Compound, Symmetry, System, Theory, Remark, Isotropic ⁶⁹Ga hyperfine coupling a [MHz], Axial ⁶⁹Ga hyperfine coupling b (A∥ = a + 2b) [MHz]
GaN, -, "iron–magnesium complex (Fe(Ga)–Mg(Ga)), charge 0, spin 2, about Cs symmetry, nucleus: Ga with 4 N at 1.94 to 1.97 Å, 3.2 Å from the atom with the most spin, mean of 2 alike", PBEsol on HSE06 geometries, the isotropic part lacks core polarization, 12.2, 1.42
beta-Ga2O3, C2/m, "tin–vacancy complex (Sn(Ga)–V(Ga)), charge 0, spin 1, on the Ga site with 4 O at a mean 1.84 Å and the Ga site with 4 O at a mean 1.84 Å, about C2h symmetry, nucleus: Ga with 4 O at 1.82 to 1.86 Å, 4.28 Å from the atom with the most spin, mean of 2 alike", r2SCAN on HSE06 geometries, the isotropic part lacks core polarization; in a test radical the isotropic part was over 25% off the all-electron value, -2.91, 0.15